DFT results

DD-PBE0 on HSE06 geometries run on ZnO (zinc oxide), complex formed by Zn-site Ag and O-site N, charge +3, spin 1/2, about Cs symmetry, nucleus: Zn with 4 O at 1.91 to 2.00 Å, 4.39 Å from the atom with the most spin, mean of 2 alike (remark: the isotropic part lacks core polarization) finished: ⁶⁷Zn Fermi contact parameter a = 1.86 MHz, b(⁶⁷Zn) (hyperfine convention A∥ = a + 2b) = 0.13 MHz